First-principles data

Compound & Space group & System & Method & Remark & Result \\
\hline
Al$_3$Ir & P6$_3$/mmc & suspended (10$\bar{1}$0)-oriented film, 0.46 nm in thickness,, 4 atomic layers, symmetric Al termination & RPBE on rescaled r2SCAN geometries & partly reconstructed from the ideal cut & density of states at the Fermi level 0.433 states/(eV atom) \\
monoclinic HfO2 & P21/c & Mg on Hf's site next to Ta on Hf's site, charge -2, spin 1/2, about C1 symmetry, nucleus: O with 1 Ta at 2.02 Å and 2 Hf at 2.06 to 2.11 Å, 2.02 Å from the atom with the most spin & hybrid DFT (HSE06) & - & isotropic ¹⁷O hyperfine coupling a 3.50 MHz; axial ¹⁷O hyperfine coupling b (A∥ = a + 2b) -3.26 MHz; quadrupole coupling eQVzz/h of ¹⁷O -1.61 MHz; field-gradient asymmetry η 0.89; net spin on the atom (in its Voronoi cell) 0.036 electrons; net p spin on the atom (in its PAW sphere) 0.003 electrons \\
hydroxylated β-Ga$_2$O$_3$(010) with a terminal-OH coverage of 5.8 per nm² and a bridging-OH coverage of 5.8 per nm² & - & reaction O-H* + Ta(NMe2)5 → O-Ta(NMe2)4* + HNMe2 (first ligand exchange), 1.37 nm² simulation cell & rev-vdW-DF2//r2SCAN+rVV10 & not checked against measurements & adsorption energy before reaction (negative if bound) -0.88 eV; reaction energy (from the separated reactants to the separated products, at the best site found) -1.21 eV \\
Mo & Im$\bar{3}$m & random distribution of Sn on the Mo sublattice, defect-to-lattice-site ratio 6.0:100 & DFT (PBEsol) & - & density 10.5 g/cm³; volume change from the perfect crystal with as many sites (uncertain by 0.5 points or more) 1.6 % \\
H_i near the a-La$_2$O$_3$/a-SiO$_2$ interface & - & a-La$_2$O$_3$ side, 4.0 Å from interface 1, nearest neighbors 1 La and 1 O (q = +1), 3 La (q = -1) & hybrid DFT (HSE06) & one site in one model; the H stays a proton, with its electrons on the stack's own atoms; a charge may be bound only by the small cell & net spin moment (charge state 0) 1 μB; length of the H atom's shortest bond, to O (charge state 0) 0.986 Å; intrinsic atomic orbital (IAO) charge of the H atom (charge state 0) 0.35 e; largest Hirshfeld spin of one atom, on La (charge state 0) 0.20 μB \\
O vacancy near the interface of HfO2/SiO2 on Si(001) (model 2) & - & 2.8 Å into the amorphous SiO2 from interface 3, the second interface of SiO2 with HfO2, at a site bonded to 2 Si, Fermi level at the VBM of Si, against O2 molecules & hybrid DFT (HSE06) & one site in one model; not checked against measurements & formation energy (charge 0) 5.51 eV \\
Ru(0001), with a full layer of H in fcc hollows & - & N atom (bonded to 2 C and Si; N-C 1.48 Å, N-Si 1.77 Å) of intact adsorbed SiH2(NEt2)2, coverage 0.63 per nm² & r2SCAN+rVV10 & at best metastable, as a reacted form is lower & height above the adsorbate-free surface's top heavy atom 2.8 Å \\
a-HfO$_2$-coated a-InGaZn$_4$O$_7$ & - & O atom (bonded to 2 Zn at 2.06 to 2.20 Å, 1 In at 2.14 Å and 1 Hf at 2.16 Å; 3.1 Å from the defect's centre; 1.0 Å into the amorphous InGaZn4O7 from the interface) at an O vacancy (charge +2; 0.6 Å into the amorphous InGaZn4O7 from the interface) in a stack & r2SCAN ΔSCF on HSE06 geometries & atoms' shifts narrowly missed their lab check; one small model of the interface; includes a wider rearrangement of the stack & core-level O 1s binding-energy shift (relative to the mean line inside the amorphous InGaZn4O7 without the defect) -0.45 eV \\
decomposition of surface-bound H$_2$O$_2$ to surface-bound OOH and H on Rh(111) with 6.0 coadsorbed Cl atoms per nm² & - & periodic surface cell of 1.01 square nanometres & rev-vdW-DF2 & not checked against measurements; an adsorbed state may be short-lived & reaction energy (each species adsorbed separately) 0.36 eV \\
gas-phase formation of TiH$_2$Br$_2$ and BH$_2$Br from TiHBr$_3$ and BH$_3$ via ligand exchange & - & - & collision-limit rate theory on ωB97M-V//ωB97X-D3(BJ) & not checked against measurements; no saddle was found, and the real rate may be far lower; the pair may be trapped as a complex & log10 of an upper bound on the reaction probability per collision (100 °C, high-pressure limit) -13.1; log10 of an upper bound on the reaction probability per collision (200 °C, high-pressure limit) -10.0; log10 of an upper bound on the reaction probability per collision (300 °C, high-pressure limit) -8.1; log10 of an upper bound on the reaction probability per collision (400 °C, high-pressure limit) -6.7 \\
a-GaZnO (Ga:Zn = 5:1) & - & Ga atom (bonded to 4 O; 3.97 Å from the defect) at interstitial H (charge -1; as H on metal; nearest metals Ga at 1.6 Å, Ga at 2.7 Å, Ga at 3.2 Å, Ga at 3.2 Å and Zn at 3.4 Å) & DFT (r2SCAN) & not checked against measurements; a learned potential made the glass; usually not the lowest form at this charge; includes a lasting rearrangement of the glass; without the cell's charged background, about 0.2 eV higher per unit of positive charge; with the core hole its sign may differ & initial-state Ga 1s binding-energy shift (relative to its element's mean in the defect-free film) -0.07 eV; initial-state Ga 1s binding-energy shift (relative to the same atom without the defect) -0.13 eV \\
gaseous InHF2 & - & name: difluorohydridoindium & G0W0@ωB97X-D3(BJ)//ωB97X-D3(BJ) & not checked against measurements & binding energy of occupied level 2 (counted from the highest, with levels of like energy grouped) 13.6 eV; binding energy of occupied level 3 (counted from the highest, with levels of like energy grouped) 14.1 eV; binding energy of occupied level 4 (counted from the highest, with levels of like energy grouped) 14.3 eV; binding energy of occupied level 5 (counted from the highest, with levels of like energy grouped) 16.1 eV; binding energy of occupied level 6 (counted from the highest, with levels of like energy grouped) 26.0 eV; binding energy of occupied level 7 (counted from the highest, with levels of like energy grouped) 26.4 eV \\